Crystal  Symmetry  Case  Method  Remark  Result
the reaction MoCp2Cl2* → MoCpCl2* + (Cp)* on Mo(110) precovered with 3.4 C2H5 per nm²  -  1.75 nm² cell  harmonic transition-state theory on rev-vdW-DF2  this method missed its lab check on clean surfaces' barriers; an adsorbed state may be short-lived; it may split as it lands; only an estimate, as no saddle converged; may be too fast, as any rise to the separated fragments isn't counted  200 °C forward rate constant, log10(k/s⁻¹) 4.3; 300 °C forward rate constant, log10(k/s⁻¹) 6.0; 400 °C forward rate constant, log10(k/s⁻¹) 7.2
Be+Zr co-substituted GaN in the zinc blende structure (cation site fractions: Be 16.7%, Zr 16.7%)  -  unstressed, disorder represented by a single Ga32Be8Zr8N48 quasirandom cell  r2SCAN+rVV10  -  mean q_B(Ga) 1.62 e; mean q_B(Zr) 2.27 e; mean q_B(Be) 1.73 e; mean q_B(N) -1.75 e
monoclinic HfO2  P21/c  Si on Hf's site next to Zr on Hf's site, charge +1, spin 1/2, about C1 symmetry, nucleus: Hf with 7 O at 2.02 to 2.27 Å, 2.15 Å from the atom with the most spin  PBEsol on HSE06 geometries  the isotropic part lacks core polarization  ¹⁷⁷Hf isotropic hyperfine parameter a_iso -6.81 MHz; dipolar ¹⁷⁷Hf hyperfine coupling constant T (A∥ = a_iso + 2T) 0.69 MHz
InGaZnO4 (amorphous, surface OH: 6.9 nm⁻²)  -  band of the bend of OH bonded to Ga and In (mixed with the Si-O stretch of OH bonded to Si; the lower in wavenumber of 2 such; one mode per cell) at the reacting site after the step O-SiH3* + H2O → O-SiH2(OH)* + H2 (earlier: SiH3(NiPr2) binds at O-H and loses NiPr2 as HNiPr2), 1.2 nm² surface cell  r2SCAN+rVV10  one small patch, and a learned potential made the glass; the product may have lower forms  contribution of the assigned motion to the band 27 %
ZnO (zinc(II) oxide)  -  Zn-site Li neighboring a Zn vacancy (Li_Zn–V_Zn), charge -1, spin 1, about C1 symmetry, nucleus: Zn with 4 O at 1.93 to 2.01 Å, 3.97 Å from the atom with the most spin  DD-PBE0 on HSE06 geometries  -  zinc-67 nuclear quadrupole coupling constant (NQCC) 16.3 MHz; local spin population from Voronoi analysis 0.008 electrons
β-Si3N4(10-10) with 4.5 NH2 and 4.5 NH per nm², after replacing 0.8 NH2 per nm² by F  -  1.32 nm² cell  rev-vdW-DF2//r2SCAN+rVV10  -  E_vac(modified) − E_vac(unmodified), each relative to the potential deep in the slab 0.21 eV
amorphous Ga-Zn oxide (Ga:Zn = 1:2)  -  O atom (neighbours Ga at 1.84 Å (which has 4 O), Zn at 2.05 Å (4 O), Zn at 2.05 Å (4 O), Zn at 2.09 Å (4 O)), defect-free, quenched sample 5, 1 eV broadening, energy scale calibrated to ZnO's measured peak  LAK with a full core hole on r2SCAN geometries  such values missed their lab check; a learned potential made the glass  oxygen K-edge photoabsorption onset (defined by σ reaching 0.25 Mb) 532.50 eV; O K-edge XAS centroid (528–548 eV) 538.38 eV; energy of the absorption maximum in the single-peaked O K-edge spectrum 535.8 eV
interstitial H near the interface of Al2O3 on cation-terminated In0.5Ga0.5As(001)  -  0.6 Å into the amorphous Al2O3 from interface 1, the upper cation-terminated (001) face of In0.5Ga0.5As against Al2O3, bonded to 1 O at charge +1, bonded to 1 O at charge -1  HSE  one site in one model  total spin magnetization in charge state +1 0.00 μ_B; nearest-neighbor distance of the H atom, to O, charge state +1 0.968 Å; IAO charge of the H atom, charge state +1 0.40 e
a-In-Zn-O (cation ratio In:Zn = 1:2)  -  O atom (bonded to 2 In and 2 Zn; 3.11 Å from the defect) at an O vacancy holding one H (charge -1; as H on metal; the missing O was bonded to 4 Zn; nearest metals Zn at 1.6 Å, Zn at 1.6 Å, Zn at 1.8 Å, Zn at 2.1 Å and Zn at 3.3 Å)  r²SCAN  not checked against measurements; a learned potential made the glass; it may ionize in a larger cell; metals trap two of the electrons, and in HSE06 such forms are almost never as stable as charge +1; without the cell's charged background, about 0.2 eV higher per unit of positive charge; with the core hole its sign may differ  initial-state O 1s core-level binding energy shift relative to the O average in the defect-free film 0.06 eV; ΔE_B(O 1s, initial state) with respect to the same site in the defect-free cell -0.02 eV
a-Nb2O5  -  reaction Nb-O + HBr → Nb-Br + H-O of one molecule with one Nb-O bond, single reaction site picked for a low TS: breaking bond 2.09 Å, first shell of attacked Nb 5 O, first shell of leaving O 2 Nb, angle at leaving atom 127°  PBE0-D3(BJ) on r2SCAN+rVV10 geometries  a learned potential made the glass; the molecule falls apart with no barrier; the attacked bond doesn't fully break  calculated E_g (supercell, Γ, product state) 4.26 eV
amorphous In-Ga-Zn oxide (In:Ga:Zn = 3:1:1)  -  O atom (bonded to 3 In at 2.05 to 2.22 Å), defect-free, quenched sample 7  LAK on r2SCAN geometries  such values missed their lab check; a learned potential made the glass  ¹⁷O NMR quadrupolar coupling parameter C_Q 5.57 MHz
isolated Zn atom on F–Si(111) with one F bonded to every outermost Si atom  -  -  r2SCAN+rVV10  this method missed its lab check on barriers; an idealized termination  lowest-barrier direction's hop activation energy 0.014 eV